First-principles data

Calculations on a neutral Se-on-W antisite (next to 4 S and 2 Se) in NbW3S2Se6 (Imm2) (24-atom cell, from the pure elements) with SevenNet-l3i5 (machine-learned potential) (remark: doubtful: it includes the strain energy of another functional's geometry) yield a defect formation enthalpy ΔH$_{f}$ of 4.3 eV.
With r2SCAN+SOC, we obtain for a neutral copper-on-gold antisite in Au1 Cu3 Sn4 (P$\bar{3}$m1) (48-atom cell, from the pure elements) (remark: doubtful: it includes the strain energy of another functional's geometry) a defect formation enthalpy ΔH$_{f}$ of 0.5 eV.
Calculations on the neutral palladium vacancy (site 2 of 3) in Ag1 Au2 Pd5 (Pbam) (32-atom cell, from the pure elements) with r2SCAN+SOC (remark: doubtful: it includes the strain energy of another functional's geometry) yield a defect formation enthalpy ΔH$_{f}$ of 1.2 eV.
Calculations on the neutral molybdenum vacancy in Mo1 W2 (Cmmm) (24-atom cell, W-rich) with DFT (r2SCAN) yield a defect formation enthalpy ΔH$_{f}$ of 3.7 eV.
With DFT (r2SCAN), we obtain for a neutral potassium self-interstitial in ordered Rb$_{0.5}$K$_{0.5}$PbI$_{3}$ (R3) (30-atom cell, from the pure elements) a defect formation enthalpy ΔH$_{f}$ of -0.8 eV.
Calculations on a neutral tellurium self-interstitial in ordered HfSe$_{1.4}$Te$_{0.6}$ (Cm) (30-atom cell, from the pure elements) with mBEEF (remark: doubtful: it includes the strain energy of another functional's geometry) yield a defect formation enthalpy ΔH$_{f}$ of 2.3 eV.
Calculations on a neutral Y-on-Pd antisite (site 3 of 4) in YTi2Pd9 (P4/mmm) (24-atom cell, from the pure elements) with hybrid DFT (HSE06) (remark: doubtful: it includes the strain energy of another functional's geometry) yield a defect formation enthalpy ΔH$_{f}$ of 2.4 eV.
With hybrid DFT (HSE06), we obtain for the neutral sulfur vacancy (site 3 of 3) in Be1 Cr1 La3 S7 (P6$_{3}$) (24-atom cell, from the pure elements) (remark: not the ground state) a defect formation enthalpy ΔH$_{f}$ of 2.3 eV.
With DFT (r2SCAN), we obtain for a neutral Pt-on-Ni antisite in PtNiF2 (R-3m) (36-atom cell, from the pure elements) a defect formation enthalpy ΔH$_{f}$ of 5.3 eV.
With hybrid DFT (HSE06), we obtain for the neutral palladium vacancy in Pd1 Y3 Zn2 (P4/mmm) (24-atom cell, from the pure elements) (remark: doubtful: it includes the strain energy of another functional's geometry) a defect formation enthalpy ΔH$_{f}$ of 2.7 eV.
With DFT-PBEsol, we obtain for a neutral Ti-on-Nb antisite (site 2 of 3) in Nb3TiC2Ge2 (P3m1) (32-atom cell, from the pure elements) a defect formation enthalpy ΔH$_{f}$ of -0.6 eV.
Calculations on a neutral W vacancy in ScW2Fe9 (R-3m) (36-atom cell, from the pure elements) with DFT (r2SCAN) (remark: doubtful) yield a defect formation enthalpy ΔH$_{f}$ of 3.1 eV.
Calculations on a neutral Au vacancy in Ba3Au (Cmcm) (24-atom cell, Au-rich) with r2SCAN+SOC (remark: doubtful: it includes the strain energy of another functional's geometry) yield a defect formation enthalpy ΔH$_{f}$ of 1.8 eV.
With r2SCAN+SOC, we obtain for a neutral Ge-on-Ga antisite (site 3 of 3) in Sr2ZnGa4Ge3 (P-4m2) (30-atom cell, from the pure elements) (remark: doubtful: it includes the strain energy of another functional's geometry) a defect formation enthalpy ΔH$_{f}$ of 0.4 eV.
Calculations on neutral oxygen at an interstitial site in ordered HfPtS$_{1.5}$Se$_{2.5}$ (P3m1) (48-atom cell, from the pure elements) with r2SCAN+D3(BJ) yield a defect formation enthalpy ΔH$_{f}$ of -1.3 eV.
With PET-OMat-S (machine-learned potential), we obtain for the neutral nitrogen vacancy (site 1 of 5) in As3 In8 N5 (P3m1) (48-atom cell, from the pure elements) a defect formation enthalpy ΔH$_{f}$ of 0.2 eV.
With r2SCAN+SOC, we obtain for the neutral palladium vacancy (3-fold site) in Pd4 Sb4 Sr3 (Immm) (33-atom cell, from the pure elements) (remark: doubtful: it includes the strain energy of another functional's geometry) a defect formation enthalpy ΔH$_{f}$ of 1.0 eV.
Calculations on neutral oxygen at an interstitial site in Ag2 K2 S4 Ti1 (C222) (36-atom cell, from the pure elements) with r2SCAN+rVV10 (remark: doubtful: it includes the strain energy of another functional's geometry) yield a defect formation enthalpy ΔH$_{f}$ of -0.8 eV.
Calculations on the neutral oxygen vacancy (2-fold site) in strontium pyroniobate (C2/m) (33-atom cell, from the pure elements) with hybrid DFT (HSE06) yield a defect formation enthalpy ΔH$_{f}$ of 5.6 eV.
With MACE-MPA-0 (machine-learned potential), we obtain for a neutral Cu vacancy (site 2 of 5) in Y2Cu7Al (P-4m2) (40-atom cell, from the pure elements) a defect formation enthalpy ΔH$_{f}$ of 0.9 eV.
Calculations on a neutral C interstitial in ScAsSe (I4/mmm) (30-atom cell, from the pure elements) with mBEEF (remark: doubtful: it includes the strain energy of another functional's geometry) yield a defect formation enthalpy ΔH$_{f}$ of 4.2 eV.
Calculations on a neutral Li interstitial in ThFe4P12 (Im-3) (34-atom cell, from the pure elements) with DFT (r2SCAN) yield a defect formation enthalpy ΔH$_{f}$ of 1.8 eV.
With DFT (LDA), we obtain for a neutral Ga vacancy (site 2 of 5) in Ga5Al3P2As6 (Pm) (32-atom cell, from the pure elements) (remark: doubtful: it includes the strain energy of another functional's geometry) a defect formation enthalpy ΔH$_{f}$ of 3.5 eV.
With hybrid DFT (HSE06), we obtain for the neutral bismuth vacancy in Bi1 In3 Te4 (I4/mmm) (32-atom cell, from the pure elements) (remark: doubtful: it includes the strain energy of another functional's geometry) a defect formation enthalpy ΔH$_{f}$ of -0.1 eV.
Calculations on a neutral palladium-on-zinc antisite (site 2 of 3) in ordered Mg$_{0.25}$Zn$_{0.75}$Pd (P4/mmm) (32-atom cell, from the pure elements) with vdW-DF2 (remark: doubtful: it includes the strain energy of another functional's geometry) yield a defect formation enthalpy ΔH$_{f}$ of 0.4 eV.
With HSE06+D3(BJ), we obtain for the neutral tellurium vacancy (site 1 of 5) in ordered PtS$_{0.4}$Se$_{0.6}$Te (P3m1) (60-atom cell, from the pure elements) (remark: doubtful: it includes the strain energy of another functional's geometry) a defect formation enthalpy ΔH$_{f}$ of 2.8 eV.
With SevenNet-l3i5 (machine-learned potential), we obtain for the neutral indium vacancy (site 1 of 2) in In3 Zr1 (I4/mmm) (36-atom cell, In-rich) a defect formation enthalpy ΔH$_{f}$ of 0.8 eV.
Calculations on the neutral zirconium vacancy in rock-salt zirconium(III) nitride (32-atom cell, N-rich) with MACE-MPA-0 (machine-learned potential) yield a defect formation enthalpy ΔH$_{f}$ of -0.6 eV.
Calculations on a neutral Si vacancy (site 3 of 3) in CoSi4 (P3121) (30-atom cell, Si-rich) with DFT (r2SCAN) yield a defect formation enthalpy ΔH$_{f}$ of 1.5 eV.
With DFT-PBEsol, we obtain for the neutral hafnium vacancy (site 5 of 5) in C7 Hf5 Nb1 Ti1 (Cm) (42-atom cell, from the pure elements) a defect formation enthalpy ΔH$_{f}$ of 9.9 eV.
With DFT-PBEsol, we obtain for a neutral ruthenium-on-copper antisite in Co2 Cu1 Ru1 (I$\bar{4}$m2) (36-atom cell, from the pure elements) (remark: doubtful) a defect formation enthalpy ΔH$_{f}$ of -0.5 eV.
With r2SCAN+SOC, we obtain for a neutral C interstitial in HfZr3 (Pmm2) (32-atom cell, Zr-rich) (remark: doubtful: it includes the strain energy of another functional's geometry) a defect formation enthalpy ΔH$_{f}$ of -2.0 eV.